Computed values

Si: silicon with 1 B added and 3 Si removed, structure 7c3955
functional: r2SCAN meta-GGA
energy change from the start: -1.84 eV